{"compound": "pair of neutral Ni and Tl atoms in vacuum", "system": "lowest-energy state found, with respect to the isolated atoms", "method": "scalar-relativistic CCSD(T)", "remark": "not checked against measurements; lacks spin-orbit coupling, which matters here", "V(r = 1 Å) [eV]": 186.8, "V(r = 1.1 Å) [eV]": 119.9, "V(r = 1.2 Å) [eV]": 76.94, "V(r = 1.3 Å) [eV]": 49.05, "V(r = 1.4 Å) [eV]": 31.18, "V(r = 1.6 Å) [eV]": 11.71}
{"compound": "Si(111), with one H on each top Si atom", "system": "etch step (*Si)3SiH + H2O(g) + NH3(g) → (*Si)3Si(OH) + H2(g) + NH3(g) (H2O replacing H, with NH3 as the proton's relay), 1.15 nm² cell", "method": "HSE06-D3(BJ)//r2SCAN+rVV10", "remark": "r2SCAN+rVV10 missed its lab check on barriers; a higher saddle may lie on the way; the saddle covers only part of the step", "activation barrier relative to the adsorbed state [eV]": 0.85, "TS energy relative to separated reactants [eV]": 0.32, "reverse barrier height referenced to the adsorbed products [eV]": 1.05}